Computed values

Formula; System; Functional; Remark; Transition level above valence band of monoclinic HfO2 (+3/+1) [eV]
an O vacancy with added H near the interface of monoclinic HfO2(001) on amorphous SiO2; 0.8 Å into the monoclinic HfO2 from interface 2; HISS; "one site in one model; the passivant doesn't stay bonded at the defect; includes a wider rearrangement of the stack; its depth differs with its charge; the same calculation in HSE06 missed its lab check"; 3.60